DFT results

(001)-oriented Al₆Fe₃MoSi₂ surface (P4/mmm); DFT (r2SCAN); surface energy γ: 1.69 J/m^2
Br₆CdCl₂Cs₆ (Fm3̄m); hybrid DFT (HSE06); calculated minimum direct band gap: 4.61 eV
Na₂CN₂ (sodium carbodiimide) (C2/m); DFT (r2SCAN); formation enthalpy: -0.58 eV/atom
FePO₄ (ferric orthophosphate) (C2); r2SCAN+U; modulus of elasticity in shear: 9 GPa; E: 25 GPa